Compound, Case, Theory, Remark, Result
CHCHCHCHC/Rh(111), -, RPBE//rev-vdW-DF2, the same calculation in rev-vdW-DF2 missed its lab check, ΔE_f [CH4(g)/H2(g) reference] 6.16 eV
F-for-O substitution in amorphous In-Ga oxide with 1 In to every 1 Ga, "at an O site with original bond lengths of 1.84 and 1.86 Å (Ga–O) and 2.08 Å (In–O), E_F at the CBM, relative to ½F2 and ½O2", DFT (r2SCAN), a learned potential made the glass; not checked against measurements; one site in one model, energy of formation for charge state +1 -1.01 eV
AlO adsorbed on the Al-terminated RuAl(100) surface, -, optB88-vdW//rev-vdW-DF2, the same calculation in rev-vdW-DF2 missed its lab check, "E_f [reference phases: Al(s), H2O(g), H2(g)] -1.46 eV"
Cl on O's site in amorphous In-Ga oxide (In:Ga = 2:1), "at an O site originally bonded to Ga at 1.85 Å, In at 2.07 Å, In at 2.11 Å, Fermi level at the conduction band minimum, against ½Cl2 and ½O2", DFT (r2SCAN), a learned potential made the glass; not checked against measurements; one site in one model; may include the glass's own relaxation, energy of formation for charge state +1 1.62 eV
CCHCHCHC(C)CHC adsorbed on Ru(0001) precovered with 3.9 O per nm², 1.02 nm² cell, optB88-vdW//rev-vdW-DF2, the same calculation in rev-vdW-DF2 missed its lab check on clean surfaces, ΔE_f [CH4(g)/H2(g) reference] 8.45 eV; ΔE_ads relative to the clean surface (positive = weaker adsorption) 0.91 eV
interstitial Cl in amorphous InGaZnO4 of low density (4.75 g/cm³), "at a site where it rests at charge -1 as a chloride ion, with Cl bonded to In at 2.56 Å, In at 2.74 Å, Fermi level at the conduction band minimum, against ½Cl2", HISS, a learned potential made the glass; not checked against measurements; one site in one model, energy of formation for charge state -1 -2.33 eV
N occupying the oxygen site in amorphous 1:2:1 In-Ga-Zn oxide, "fourfold oxygen site, bonds before substitution 1.95 and 1.98 Å to Ga, 2.03 Å to Zn and 2.16 Å to In, ε_F at the CBM, ½N2 and ½O2 as references", DFT (r2SCAN), "a learned potential made the glass; not checked against measurements, and a related check on crystals missed; one site in one model", energy of formation for charge state +1 5.14 eV; energy of formation for charge state -1 3.67 eV
Al(acac)I adsorbed on Al/Ir-terminated IrAl(110), acac: acetylacetonate, rev-vdW-DF2, this method missed its lab check, "formation energy referenced to solid Al and gas-phase CH4, H2O, HI and H2 0.07 eV"